Simulation summary

*CH$_3$NH$_2$ → *CH$_2$NH$_2$ + *H on Mo$_3$Si(110) (Si-terminated) by harmonic transition-state theory on RPBE//rev-vdW-DF2 => log10 of the forward rate constant in s⁻¹ (200 °C) -3.4, log10 of the forward rate constant in s⁻¹ (300 °C) -0.6, log10 of the forward rate constant in s⁻¹ (400 °C) 1.3, log10 of the backward rate constant in s⁻¹ (300 °C, per site at unit coverages) 4.0, log10 of the reaction probability per collision from the gas (300 °C) -13.0
the reaction Al(CH3)I2* → Al(CH3)I* + I* on Mo(111) by harmonic transition-state theory on rev-vdW-DF2 (remark: this method missed its lab check on barriers) => log10 of the forward rate constant in s⁻¹ (200 °C) 11.4, log10 of the forward rate constant in s⁻¹ (300 °C) 11.5, log10 of the forward rate constant in s⁻¹ (400 °C) 11.6, log10 of the backward rate constant in s⁻¹ (300 °C, per site at unit coverages) 6.4, log10 of the reaction probability per collision from the gas (300 °C) 0.0
NH$_3$* dissociation to NH$_2$* + H* on CH/Ru(0001) with 9.8 CH species/nm², lateral cell area: 1.02 nm² by harmonic transition-state theory on r²SCAN+rVV10//rev-vdW-DF2 (remark: the same calculation in rev-vdW-DF2 missed its lab check on clean surfaces' barriers; the barrier may be too high, as the path starts above the reactants' lowest state) => log10 of the forward rate constant in s⁻¹ (200 °C) 0.7, log10 of the forward rate constant in s⁻¹ (300 °C) 2.8, log10 of the forward rate constant in s⁻¹ (400 °C) 4.2, log10 of the backward rate constant in s⁻¹ (300 °C, per site at unit coverages) 1.3
fragmentation of the cyclic adsorbate C(CH$_2$CH$_3$)(SiH)CHCHCHCH into ethyl-Cp and SiH adspecies on the silicon-terminated (111) facet of CoSi$_2$ by harmonic transition-state theory on RPBE//rev-vdW-DF2 (remark: the barrier may be too low, as DFT didn't follow the whole path) => log10 of the forward rate constant in s⁻¹ (200 °C) 4.0, log10 of the forward rate constant in s⁻¹ (300 °C) 5.4, log10 of the forward rate constant in s⁻¹ (400 °C) 6.4, log10 of the backward rate constant in s⁻¹ (300 °C, per site at unit coverages) 4.9